We ran HSE06 on a neutral Cu-on-W antisite defect in CuPtW [P4/nmm] (54-atom cell) and found that its DOS within ~0.4 eV of E_F is 0.329 states/eV per atom. When Sr3CaIr2Rh6 [R3m] is calculated with PBEsol, the calculated energy gap is 0.0 eV. We ran r2SCAN on a neutral B-on-Pt antisite (3-fold site) in Pt9Cu3B5 [P-62m] (34-atom cell) and found that its DOS within ~0.4 eV of E_F is 0.311 states/eV per atom. When a neutral Mo-site vacancy (site 2 of 2) in Mo3Ta4 [I4/mmm] (35-atom cell) is calculated with GAM, the DOS within ~0.4 eV of E_F is 0.988 states/eV per atom. We ran PBEsol on a neutral Ti vacancy in TiNi5As [P4/mmm] (28-atom cell) and found that its DOS within ~0.4 eV of E_F is 0.398 states/eV per atom. When a neutral O-site vacancy in K2MoO2S2 [C2/c] (28-atom cell) is calculated with PBEsol+DMFT, the largest long-lived d-shell local moment in the paramagnetic state is 0.000 Bohr magnetons and the highest instantaneous on-site magnetic moment of the d electrons is 1.669 Bohr magnetons. When BaCa3H4Mg4P4 [I4mm] is calculated with AM05 (remark: doubtful: it includes the strain energy of another functional's geometry), the E_form is -0.8 eV per atom. We ran r2SCAN on an Ag-on-Ti substitution in MoSbTi2 [P4/mmm] (1 in 16) and found that its a-axis length is 3.448 Å, its c-axis lattice parameter is 5.842 Å, its average nearest-neighbor distance at the 14-coordinate dopant site is 3.055 Å and its relative change in volume per atom is 0.604 %.